Calculated properties

Formula  Case  Functional  Remark  Quadrupolar coupling constant CQ of ¹¹⁵In [MHz]  Spin-up minus spin-down electron count in the atom's Voronoi cell [electrons]
bixbyite In2O3  Sn_In-Zn_In pair, charge +1, spin 1/2, on the In site with 6 O at a mean 2.19 Å and the In site with 6 O at a mean 2.19 Å, about C1 symmetry, nucleus: In with 6 O at 2.12 to 2.26 Å, 2.26 Å from the atom with the most spin  r2SCAN on HSE06 geometries  a lower, rearranged state exists  151  -0.006